non-crystalline SiO2 with 4.1 surface OH groups per square nanometer, reaction OH* + AcOH → OAc* + H2O (AcOH = acetic acid), 1.45 nm² cell, gas at 10 Pa by transition-state theory on r2SCAN+rVV10 (remark: this method missed its lab check on sticking probabilities; one patch of a glass that a learned potential made; the slab has a lower form) -> log10 of the net rate per site in s⁻¹, ignoring competing reactions (150 °C) -0.9, log10 of the net rate per site in s⁻¹, ignoring competing reactions (250 °C) -1.0, log10 of the net rate per site in s⁻¹, ignoring competing reactions (350 °C) -1.0, log10 of the net rate per site in s⁻¹, ignoring competing reactions (450 °C) -1.0
loss of one H atom from adsorbed CH3CH(CH3)NCHCHNC(CH2)CH3 to the Al/Ni-terminated NiAl(110) surface, leaving CH3CH(CH3)NCHCHNC(CH)CH3* and H* by harmonic transition-state theory on RPBE//rev-vdW-DF2 -> log10 of the forward rate constant in s⁻¹ (200 °C) 7.8, log10 of the forward rate constant in s⁻¹ (300 °C) 8.7, log10 of the forward rate constant in s⁻¹ (400 °C) 9.4, log10 of the backward rate constant in s⁻¹ (300 °C, per site at unit coverages) 8.0, log10 of the reaction probability per collision from the gas (300 °C) -12.1
wurtzite GaN [P63mc], B on Ga's site next to interstitial N, charge +2, spin 1/2, about Cs symmetry, nucleus: N with 1 N at 1.39 Å and 2 Ga at 2.00 to 2.01 Å, 1.39 Å from the atom with the most spin, mean of 2 alike by HSE06 hybrid DFT -> net p spin on the atom (in its PAW sphere) 0.070 electrons
amorphous InGaZnO4 quenched at 270 K/ps, O atom (bonded to 2 In and 1 Ga; to 2 In, 1 Ga and 1 Zn without the defect; 2.14 Å from the defect) at an O vacancy holding two H (charge +2; as one H on metal and a hydroxyl; the missing O was bonded to 3 Zn; nearest metals Zn at 1.8 Å, Zn at 2.2 Å, Zn at 2.5 Å, Zn at 3.2 Å and In at 3.7 Å) by HSE06 on r2SCAN geometries (remark: such values missed their lab check; a learned potential made the glass) -> quadrupole coupling C_Q of ¹⁷O 3.65 MHz